As measured, MgO (Fm-3m) has an ionisation energy of 6.7 eV (MIES). MS2 gives the (110) facet of magnesium oxide (space group Fm-3m) (15.0 Å film) an ionization potential of 4.76 eV.